[RPBE at r2SCAN's lattice] cubic Y2O3 [Ia-3, no. 206], Va_O–Si_Y complex, charge state +3, C1 symmetry: mean distance from Si to 4 O neighbours (for the defect's Si) = 1.692 Å
[ωB97M-V/SMD//B3LYP-D4] Si–H bond scission by NH2O⁻(aq) in the Si(OSiH3)2(SiH3)–H cluster representing the native oxide of Si, plus 3 explicit H2O, etchant conc. 1 M, proceeding associatively on a path other than the lowest found (remark: this method missed its lab check; rough, as a constrained structure stands in for a saddle): Gibbs energy barrier at 25 °C (largest rise from the reactants or any minimum reached first) = 53.9 kJ/mol
[ωB97M-V/SMD//B3LYP-D4 with no outer waters] [Pd(C2H3O2)2(H2O)2](aq), square planar, singlet, ligand bound by 2 carboxyl O; ligand, in any protonation state: acetate: Wiberg bond order from Pd to the ligand's carboxyl O = 0.36, Wiberg bond order from Pd to water = 0.33
[DFT-HSE06] cubic Al8SbAs7 [F-43m, no. 216], point defect P_Al, ordered alloy, 16e site, first shell of 3 As and 1 Sb atoms, mean neighbour distance 2.49 Å: zero phonon line (electron capture at charge +2) = 0.96 eV, relaxation energy (electron capture at charge +2) = 0.23 eV, mean phonon energy (electron capture at charge +2) = 31 meV, lower bound on the Huang Rhys factor (electron capture at charge +2) = 7.5, classical barrier to nonradiative capture (electron capture at charge +2) = 0.58 eV, emission peak if radiative (electron capture at charge +2) = 0.73 eV